NbSn$_{3}$S$_{8}$, two-dimensional crystal by PET-MAD-S 1.6 (machine-learned potential) (remark: doubtful: the cell and its end members may not have kept one structure) => alloy formation energy referenced to the corresponding SnS$_{2}$ and NbS$_{2}$ sheets 35.27 meV per atom